First-principles data

compound; case; method; remark; ΔETS relative to the clean surface (gas-phase reference for both) [eV]
*H2O → *OH + *H on Mo(110) predosed with oxygen to 10.7 atoms nm⁻²; surface cell area 1.12 nm²; RPBE//rev-vdW-DF2; "the layer has a lower arrangement that the search missed; counts from the reactant's rearranged layer"; 0.42
the reaction Ru(chd)* → Ru* + chd* on Ru(0001) precovered with 1.9 C6H6 per nm²; 1.59 nm² cell, chd: 1,3-cyclohexadiene; optB88-vdW//rev-vdW-DF2; "the same calculation in rev-vdW-DF2 missed its lab check on clean surfaces' barriers; the saddle is mainly another motion than the bond's breaking; the clean surface's cell may differ in width"; 2.17